Computed values

compound, space group, system, theory, remark, result
orthorhombic RhAsS, "Pca21, orthorhombic", "(010)-oriented surface, film thickness 11.5 Å", GGA-PBEsol, -, surface energy 1.6 J/m²
tetragonal Bi2ZnPd9, "P4/mmm, tetragonal", "neutral Zn_Bi, 24-atom supercell, elemental reference states", HSE06 hybrid DFT, doubtful: it includes the strain energy of another functional's geometry, formation energy 0.5 eV
hexagonal BiTi4N2S, "P-6m2, hexagonal", "Sn_Ti (site 1 of 2), 1 of 16 replaced", r2SCAN+SOC, -, substitution energy 6.2 eV
monoclinic ordered Cd0.4Zn0.6S, "C2, monoclinic", "(100)-oriented surface, film thickness 17.6 Å", PBEsol+D3(BJ), -, ionization potential 5.6 eV
monoclinic IrHgCl6, "C2, monoclinic", -, r2SCAN+D3(BJ), -, formation energy -0.7 eV per atom
orthorhombic HgCd2S2Se, "Cmc21, orthorhombic", "(100)-oriented surface, film thickness 12.6 Å", GGA-PBEsol, -, ionization potential 5.7 eV
L12 Pt3Ti, -, "Re_Pt, 1 of 24 replaced", vdW-DF3-opt1, doubtful: it includes the strain energy of another functional's geometry, substitution energy 0.8 eV
KVF2Cl2, P4/mmm, -, N12, -, net magnetic moment 0.3 μB per atom
WSeTe, Pmmn, "sheet, 1 layer", optB86b-vdW, doubtful: it includes the strain energy of another functional's geometry, formation energy -0.2 eV per atom
orthorhombic YGe3, "Cmcm, orthorhombic", -, HSE06 hybrid DFT, -, density of states within about 0.2 eV of the Fermi level 0.262 states/eV per atom
cubic Al2Pd, "Fm-3m, cubic", "Fe_Al, 1 of 16 replaced", GGA-PBEsol, -, lattice constant a 5.876 Å; mean distance from the doped site to its 4 nearest neighbours 2.541 Å; change in volume per atom -0.658 %
zirconium monochloride (ZrCl), -, "neutral V_Cl in a sheet, 36-atom supercell", SOGGA, doubtful, work function 4.4 eV
trigonal Bi2ScBa3O9, "P-3m1, trigonal", "neutral V_Ba (site 2 of 2), 30-atom supercell", MS-PBEl, -, density of states within about 0.4 eV of the Fermi level 0.154 states/eV per atom
trigonal ordered In0.875Ga0.125Se0.75S0.25, "P3m1, trigonal", -, mTASK, -, calculated widest gap near the Fermi level 1.722 eV; calculated gap between filled and empty levels 1.722 eV
tetragonal NiRhLa2B2N2, "P-4m2, tetragonal", "neutral V_N, 32-atom supercell", r2SCAN+rVV10, -, density of states within about 0.4 eV of the Fermi level 0.327 states/eV per atom
orthorhombic PtMg2Ca, "Pnma, orthorhombic", "Li_Mg, 1 of 16 replaced", r2SCAN+SOC, -, density of states within about 0.4 eV of the Fermi level 0.459 states/eV per atom
rhombohedral Al8C3N4, "R-3m, rhombohedral", "Li_Al (next to 1 C and 3 N), 1 of 24 replaced", r2SCAN meta-GGA, -, substitution energy 3.2 eV
Si8C2Sn3Ge3, C2, -, PET-OMAD-S (machine-learned potential), -, formation energy 0.3 eV per atom
Y3Zn, P4/mmm, "Cd substituting for Zn, 1 in 8", HSE06 hybrid DFT, -, density of states within about 0.4 eV of the Fermi level 1.002 states/eV per atom
tetragonal RhPdSrGe2, "P4/nmm, tetragonal", "neutral V_Rh, 30-atom supercell", r2SCAN meta-GGA, -, density of states within about 0.4 eV of the Fermi level 0.462 states/eV per atom
rhombohedral Al4Pd3Ir, "R3, rhombohedral", "Pt_Ir, 1 of 4 replaced", GGA-PBEsol, -, density of states within about 0.4 eV of the Fermi level 0.362 states/eV per atom
cubic SnCo2Mn, "Fm-3m, cubic", "Cd_Sn, with 25% cadmium", GGA-PBEsol, -, lattice constant a 5.885 Å; mean distance from the doped site to its 8 nearest neighbours 2.575 Å; change in volume per atom -0.794 %
tetragonal Pt2GdSi2, "P4/nmm, tetragonal", "(100)-oriented surface, film thickness 4.2 Å", HSEsol, -, net magnetic moment 1.4 μB per atom
tetragonal CoTa2Ti2, "I4/mmm, tetragonal", "neutral Co_Ta, 25-atom supercell", optB86b-vdW, doubtful, net spin moment of the cell 0.955 μB